Calculated properties

1. H-passivated Si(100)-2×1 surface (one H per dimer atom) relative to amorphous SiO2 with 4.1 OH groups per nm², initial uptake of dicarbonyl(cyclopentadienyl)(ethyl)ruthenium with no inhibitor, precursor pressure of 10 Pa: transition-state theory on rev-vdW-DF2//r2SCAN+rVV10 (no better than guessing on published processes) (remark: this method missed its lab check on sticking probabilities; first steps on ideal surfaces, not a film's selectivity; one patch of a glass that a learned potential made; the slab has a lower form; this approach missed its lab check on selectivity; uptake on SiO2 is rough) log10 uptake rate ratio (H-terminated Si/SiO2) at 150 °C -13.3, log10 uptake rate ratio (H-terminated Si/SiO2) at 250 °C -10.6, log10 uptake rate ratio (H-terminated Si/SiO2) at 350 °C -8.8